DFT results

| Compound | Space group | Case | Method | Result |
|---|---|---|---|---|
| TiPtNi2Si4 | Pm | on the lattice of ZrPtNi2Si4 | r²SCAN | mean NN distance 2.364 Å; ⟨d⟩ from the Ti site to its 16 NNs 3.063 Å |
| VFe2Al | Fm-3m | - | HSEsol | calculated bandgap energy 1.16 eV |
| Sr3Hf2ZrO9 | P4/mmm | +3% biaxial strain in the (001) plane | r²SCAN | E(ε) − E(0) 28.57 meV/atom; mean in-plane stress (negative in compression) 10.45 GPa |
| AgNiMnGe | F-43m, cubic | - | AM05 | E<sub>f</sub> 0.11 eV atom⁻¹ |